Calculated properties

[r2SCAN] tetragonal Li₂O₄Te(100) surface in P4₁22, tetragonal: surface formation energy = 0.56 J/m^2
[r2SCAN] hexagonal Co₁₂P₇Zr₂(213̄1) surface in P6̄, hexagonal: surface formation energy = 2.06 J/m^2
[r2SCAN] tetragonal As₄BeGe₂Hg(100) surface in I4̄, tetragonal: surface formation energy = 0.54 J/m^2
[r2SCAN] Sr2CaWO6 in P21/c, (010) surface (remark: perhaps lowered by a distortion): surface formation energy = 1.12 J/m^2
[r2SCAN+rVV10] stillwellite-type PrGeBO5 in P31, (10-10) surface: surface formation energy = 1.24 J/m^2
[r2SCAN] Ca4Ni3In16 in P4/mmm, (110) surface, no spin: surface formation energy = 0.72 J/m^2
[r2SCAN] trigonal AgCaF₆La(011̄1) surface in P3, trigonal: surface formation energy = 0.60 J/m^2
[r2SCAN] tetragonal B₂Nb₃(201) surface in P4/mbm, tetragonal: surface formation energy = 2.95 J/m^2